Calculated properties

AuO2F4 (#2) by r2SCAN+rVV10 shifted to the HSE06 gap → direct-transition absorption coefficient α(589 nm) 23 per μm
RbSeS2 (#1) by r2SCAN+rVV10 shifted to the HSE06 gap → direct-transition absorption coefficient α(589 nm) 6.1 per μm
MoZr2CeO8 (#65) by r2SCAN+U shifted to the HSE06 gap → direct-transition absorption coefficient α(589 nm) 25 per μm
Ca2N2S (C2/c) by r2SCAN shifted to the HSE06 gap → direct-transition absorption coefficient α(589 nm) 13 per μm
Bi2HgNa4 (#166) by r2SCAN+rVV10 shifted to the HSE06 gap → direct-transition absorption coefficient α(589 nm) 24 per μm
NiMn5O10B2 (#26) by r2SCAN+U shifted to the HSE06 gap → direct-transition absorption coefficient α(589 nm) 10 per μm
C8H6N2S6 (#14) by r2SCAN+rVV10 shifted to the HSE06 gap → direct-transition absorption coefficient α(589 nm) 36 per μm
Ca6Rh5O15 (R32) by r2SCAN shifted to the HSE06 gap → direct-transition absorption coefficient α(589 nm) 27 per μm
EuFe2Cl8 (P2/c) by r2SCAN+U+rVV10 shifted to the HSE06 gap → direct-transition absorption coefficient α(589 nm) 5.9 per μm
CrMgSiO5 (#15) by r2SCAN+U shifted to the HSE06 gap → direct-transition absorption coefficient α(589 nm) 5.9 per μm
C12H8AgF6N6P (P-1) by r2SCAN+rVV10 shifted to the HSE06 gap → direct-transition absorption coefficient α(589 nm) 1.3 per μm
SnU2Rb2Te6 (#12) by r2SCAN+rVV10 shifted to the HSE06 gap → direct-transition absorption coefficient α(589 nm) 23 per μm